Simulation summary

## BaSrTe2 (R3m), As substituting for Te (site 2 of 2), 1 in 14
HISS results
remark: doubtful: the run may have ended in a false, metastable or unconverged electronic or spin state
calculated largest energy gap near the Fermi level: 1.410 eV
calculated energy gap between occupied and unoccupied states: 1.410 eV
largest on-site spin moment: 0.649 μ_B

## lanthanum yttrium lutetium oxide La₂Y₃LuO₉ (No. 156), neutral lutetium-on-yttrium antisite defect (site 2 of 3), periodic cell with 45 atoms
PBE0 results
calculated largest energy gap near the Fermi level: 6.251 eV
calculated energy gap between occupied and unoccupied states: 6.251 eV

## beta-Ga2Se3 (Cc), Hg substituting for Ga (site 2 of 2), 1 in 20
DFT-HSE06 results
calculated largest energy gap near the Fermi level: 1.518 eV
total magnetization of the cell: 1 μ_B
largest on-site spin moment: 0.314 μ_B
experiment: undoped Ga2Se3 (β, Cc): band gap = 2.04 eV (77 K, indirect, electroabsorption)

## EuHBr (P4/nmm), Na substituting for Eu, 25% Na
DFT-HSE06 results
calculated largest energy gap near the Fermi level: 2.559 eV
calculated energy gap between occupied and unoccupied states: 0.000 eV
total magnetization of the cell: 20 μ_B
largest on-site spin moment: 6.597 μ_B

## TiBr₂ (titanium dibromide), two-dimensional structure
DFT-PBEsol results
calculated largest energy gap near the Fermi level: 0.289 eV
calculated energy gap between occupied and unoccupied states: 0.289 eV

## lithium calcium technetium hydride LiCa₂TcH₆ (No. 225)
DFT-HSE06 results
calculated largest energy gap near the Fermi level: 3.358 eV
calculated energy gap between occupied and unoccupied states: 3.358 eV

## BaSc2O4 (Cmcm), S substituting for O (next to 3 Sc), 1 in 24
r2SCAN+D3(BJ)-ATM results
calculated largest energy gap near the Fermi level: 2.384 eV
calculated energy gap between occupied and unoccupied states: 2.384 eV

## Ca₃GeS₄ (No. 25), tellurium substitutional on sulfur (next to 2 Ca and 4 Ge), 1/16 substitution
DFT-r2SCAN results
calculated largest energy gap near the Fermi level: 1.400 eV
calculated energy gap between occupied and unoccupied states: 1.400 eV

## kutnahorite (C₂CaMnO₆), silver substitutional on calcium, 1/4 substitution
HSEsol results
calculated largest energy gap near the Fermi level: 4.195 eV
calculated energy gap between occupied and unoccupied states: 0.000 eV
total magnetization of the cell: 19 μ_B
largest on-site spin moment: 4.601 μ_B

## sodium bismuth hafnium oxide NaBiHf₂O₆ (No. 146)
DFT-HSE06 results
calculated largest energy gap near the Fermi level: 4.584 eV
calculated energy gap between occupied and unoccupied states: 4.584 eV

## Sc4In3N7 (Imm2)
DFT-HSE06 results
calculated largest energy gap near the Fermi level: 2.221 eV
calculated energy gap between occupied and unoccupied states: 2.221 eV

## Cs6Fe2O5 (Cm), Al substituting for Fe (site 1 of 2), 1 in 4
SCAN0 results
remark: doubtful
calculated largest energy gap near the Fermi level: 2.120 eV